Calculated properties

| crystal | symmetry | case | theory | result |
|---|---|---|---|---|
| Ni$_{2}$PdSn$_{4}$ | No. 12 | - | r²SCAN | lattice constant a 12.48 Å; lattice constant b 4.125 Å; lattice constant c 5.264 Å; density 8.850 g/cm³; mean distance to the nearest neighbour 2.664 Å; β of the conventional cell 104.7 ° |
| CdCu$_{2}$S$_{3}$SeSi | No. 8 | S-site Te ($\mathrm{Te_{S}}$) (site 1 of 2), site fraction 1/12 | SOGGA11 | substitution energy 0.66 eV |
| CLaMo$_{2}$Si$_{2}$ | No. 123 | - | MACE-MPA-0 (machine-learned potential) | formation energy -0.52 eV/atom |
| Mo$_{8}$Nb$_{2}$W(110) surface | No. 12 | film thickness 9.3 Å | r²SCAN | mean distance to the nearest neighbour 2.583 Å; distance between the film's outermost nuclei 8.537 Å; shortest distance between two atoms 2.473 Å |